{"formula": "amorphous In-Ga-Zn oxide (In:Ga:Zn = 3:1:1)", "case": "In atom (neighbours O at 2.05, 2.12, 2.14, 2.17, 2.23 and 2.63 Å; nearest metal In at 3.13 Å; 2.89 Å from the defect) at interstitial H (charge +1; as a hydroxyl; nearest metals In at 2.3 Å, In at 2.6 Å, In at 2.7 Å, In at 2.9 Å and In at 3.3 Å)", "xc": "DFT (r2SCAN)", "remark": "not checked against measurements; a learned potential made the glass; includes a lasting rearrangement of the glass; without the cell's charged background, about 0.2 eV higher per unit of positive charge; with the core hole its sign may differ", "In 1s binding energy shift in the initial-state approximation, relative to the In mean in the pristine film [eV]": -0.45, "In 1s BE shift (initial state only, same atom, defective minus pristine) [eV]": -0.41}
{"formula": "a-InGaZnO (In:Ga:Zn = 1:1:4)", "case": "In atom (bonded to 6 O; 3.96 Å from the defect) at an O vacancy holding one H (charge -1; as H on metal; the missing O was bonded to 1 Ga and 2 Zn; nearest metals Zn at 1.4 Å, Ga at 1.8 Å, Zn at 2.0 Å, Zn at 3.4 Å and In at 3.6 Å)", "xc": "DFT (r2SCAN)", "remark": "not checked against measurements; a learned potential made the glass; it may ionize in a larger cell; metals trap two of the electrons, and in HSE06 such forms are almost never as stable as charge +1; without the cell's charged background, about 0.2 eV higher per unit of positive charge; with the core hole its sign may differ", "In 1s binding energy shift in the initial-state approximation, relative to the In mean in the pristine film [eV]": 0.24, "In 1s BE shift (initial state only, same atom, defective minus pristine) [eV]": -0.07}
{"formula": "amorphous InGaO_x (In/Ga = 2/1)", "case": "In atom (neighbours O at 2.08, 2.16, 2.20 and 2.29 Å; H at 1.73 Å; nearest metal In at 3.26 Å; 1.73 Å from the defect) at two interstitial H from a split H2 (charge 0; as one H on metal and a hydroxyl; the metals nearest to either H are In at 1.7 Å, Ga at 2.5 Å, In at 2.7 Å, In at 2.8 Å and In at 3.0 Å)", "xc": "DFT (r2SCAN)", "remark": "not checked against measurements; a learned potential made the glass; with the core hole its sign may differ", "In 1s binding energy shift in the initial-state approximation, relative to the In mean in the pristine film [eV]": 0.10, "In 1s BE shift (initial state only, same atom, defective minus pristine) [eV]": -0.47}
{"formula": "amorphous In-Ga-Zn oxide (In:Ga:Zn = 1:1:2)", "case": "In atom (bonded to 6 O; 2.71 Å from the defect) at interstitial H (charge -1; as a hydroxyl; nearest metals Zn at 2.4 Å, In at 2.6 Å, In at 2.7 Å, Ga at 2.9 Å and Zn at 2.9 Å)", "xc": "DFT (r2SCAN)", "remark": "not checked against measurements; a learned potential made the glass; it may ionize in a larger cell; metals trap two of the electrons, and in HSE06 such forms are almost never as stable as charge +1; includes a lasting rearrangement of the glass; without the cell's charged background, about 0.2 eV higher per unit of positive charge; with the core hole its sign may differ", "In 1s binding energy shift in the initial-state approximation, relative to the In mean in the pristine film [eV]": 0.39, "In 1s BE shift (initial state only, same atom, defective minus pristine) [eV]": 0.43}
{"formula": "amorphous InZnO_x (In/Zn = 1/3)", "case": "In atom (with a share of the trapped electrons; neighbours O at 2.03, 2.15 and 2.17 Å; nearest metal Zn at 2.50 Å; 1.77 Å from the defect) at an O vacancy with one H 3.4 Å away (charge -1; as H on metal; the missing O was bonded to 4 Zn; the metals nearest to the vacant site are In at 1.8 Å, Zn at 1.9 Å, Zn at 1.9 Å, Zn at 2.7 Å and Zn at 3.1 Å)", "xc": "DFT (r2SCAN)", "remark": "not checked against measurements; a learned potential made the glass; it may ionize in a larger cell; metals trap two of the electrons, and in HSE06 such forms are almost never as stable as charge +1; without the cell's charged background, about 0.2 eV higher per unit of positive charge; with the core hole its sign may differ", "In 1s binding energy shift in the initial-state approximation, relative to the In mean in the pristine film [eV]": 0.20, "In 1s BE shift (initial state only, same atom, defective minus pristine) [eV]": -0.04}
{"formula": "amorphous In-Zn oxide (In:Zn = 5:1)", "case": "In atom (neighbours O at 2.12, 2.15, 2.19, 2.20, 2.22 and 2.26 Å; nearest metal Zn at 2.89 Å), defect-free, quenched sample 7", "xc": "DFT (r2SCAN)", "remark": "not checked against measurements; a learned potential made the glass", "In 1s binding energy shift in the initial-state approximation, relative to the In mean in the pristine film [eV]": -0.33}
{"formula": "a-InGaZnO (In:Ga:Zn = 5:1:3)", "case": "In atom (bonded to 5 O; 3.41 Å from the defect) at an O vacancy holding two H (charge +2; as one H on metal and a hydroxyl; the missing O was bonded to 2 In, 1 Ga and 1 Zn; nearest metals In at 2.2 Å, Zn at 2.2 Å, In at 2.3 Å, Ga at 2.3 Å and In at 3.4 Å)", "xc": "DFT (r2SCAN)", "remark": "not checked against measurements; a learned potential made the glass; without the cell's charged background, about 0.2 eV higher per unit of positive charge; with the core hole its sign may differ", "In 1s binding energy shift in the initial-state approximation, relative to the In mean in the pristine film [eV]": 0.09, "In 1s BE shift (initial state only, same atom, defective minus pristine) [eV]": 0.15}
{"formula": "amorphous InGaO_x (In/Ga = 1/1)", "case": "In atom (bonded to 4 O and 1 H; to 5 O without the defect; 1.84 Å from the defect) at an O vacancy holding one H (charge +1; as H on metal; the missing O was bonded to 1 In and 2 Ga; nearest metals Ga at 1.6 Å, In at 2.1 Å, Ga at 2.1 Å, In at 3.5 Å and Ga at 3.7 Å)", "xc": "DFT (r2SCAN)", "remark": "not checked against measurements; a learned potential made the glass; without the cell's charged background, about 0.2 eV higher per unit of positive charge; with the core hole its sign may differ", "In 1s binding energy shift in the initial-state approximation, relative to the In mean in the pristine film [eV]": 0.15, "In 1s BE shift (initial state only, same atom, defective minus pristine) [eV]": 0.56}
{"formula": "amorphous InZnO_x (In/Zn = 2/1)", "case": "In atom (neighbours O at 2.03, 2.07, 2.15, 2.21 and 2.33 Å; nearest metal In at 3.10 Å; 2.47 Å from the defect) at an O vacancy (charge +2; the missing O was bonded to 3 In; nearest metals In at 1.9 Å, In at 2.2 Å, In at 2.5 Å, In at 3.0 Å and In at 3.2 Å)", "xc": "DFT (r2SCAN)", "remark": "not checked against measurements; a learned potential made the glass; without the cell's charged background, about 0.2 eV higher per unit of positive charge; with the core hole its sign may differ", "In 1s binding energy shift in the initial-state approximation, relative to the In mean in the pristine film [eV]": 0.25, "In 1s BE shift (initial state only, same atom, defective minus pristine) [eV]": 0.38}
{"formula": "a-InGaZnO (In:Ga:Zn = 4:1:1)", "case": "In atom (bonded to 5 O; 3.35 Å from the defect) at interstitial H (charge +1; as a hydroxyl; nearest metals Ga at 2.6 Å, In at 2.6 Å, In at 2.8 Å, In at 3.0 Å and In at 3.3 Å)", "xc": "DFT (r2SCAN)", "remark": "not checked against measurements; a learned potential made the glass; the structure isn't a minimum in HSE06; includes a lasting rearrangement of the glass; without the cell's charged background, about 0.2 eV higher per unit of positive charge; with the core hole its sign may differ", "In 1s binding energy shift in the initial-state approximation, relative to the In mean in the pristine film [eV]": 0.33, "In 1s BE shift (initial state only, same atom, defective minus pristine) [eV]": 0.29}
{"formula": "amorphous In2O3", "case": "In atom (bonded to 6 O; 2.94 Å from the defect) at interstitial H (charge -1; as a hydroxyl; nearest metals In at 2.5 Å, In at 2.6 Å, In at 2.8 Å, In at 2.9 Å and In at 3.3 Å)", "xc": "DFT (r2SCAN)", "remark": "not checked against measurements; a learned potential made the glass; it may ionize in a larger cell; metals trap two of the electrons, and in HSE06 such forms are almost never as stable as charge +1; without the cell's charged background, about 0.2 eV higher per unit of positive charge; with the core hole its sign may differ", "In 1s binding energy shift in the initial-state approximation, relative to the In mean in the pristine film [eV]": 0.36, "In 1s BE shift (initial state only, same atom, defective minus pristine) [eV]": 0.31}
{"formula": "amorphous In-Ga-Zn oxide (In:Ga:Zn = 2:3:1)", "case": "In atom (bonded to 6 O; 3.87 Å from the defect) at an O vacancy (charge +2; the missing O was bonded to 1 In and 2 Ga; nearest metals Ga at 1.9 Å, Ga at 2.3 Å, In at 2.5 Å, In at 3.0 Å and Ga at 3.2 Å)", "xc": "DFT (r2SCAN)", "remark": "not checked against measurements; a learned potential made the glass; without the cell's charged background, about 0.2 eV higher per unit of positive charge; with the core hole its sign may differ", "In 1s binding energy shift in the initial-state approximation, relative to the In mean in the pristine film [eV]": 0.38, "In 1s BE shift (initial state only, same atom, defective minus pristine) [eV]": 0.34}